First-principles data

Compound & Case & Functional & Remark & ¹⁷O NMR quadrupolar coupling parameter C_Q [MHz] \\
\hline
amorphous InGaZnO4 & O atom (bonded to 2 Ga and 1 Zn; 2.85 Å from the defect) at an O vacancy holding two H (charge 0; as two H on metals; the missing O was bonded to 1 Ga and 2 Zn; nearest metals Zn at 1.5 Å, Zn at 2.7 Å, Zn at 2.8 Å, Zn at 3.5 Å and Ga at 3.5 Å) & HSE06 on r²SCAN geometries & such values missed their lab check; a learned potential made the glass; the structure isn't a minimum in HSE06; includes a lasting rearrangement of the glass & 5.46 \\